First-principles data

* half-Heusler PtTiGe, -0.75% [110] uniaxial strain: r²SCAN (remark: doubtful) conduction-band effective mass 0.56 m_0
* ZrSn2O4 (P4_2/mbc): HSE06 bulk elastic modulus 61 GPa
* C2H8MnN2O4Te2 (P2_1/c), at p = 8 GPa: r²SCAN+rVV10 harmonic mean of the directional hole effective masses 0.715 m_0, highest spin moment of any atom 4.227 μ_B
* Rb2ZnCdAs2 (P-4m2): HSE06 formation energy per atom -0.5 eV per atom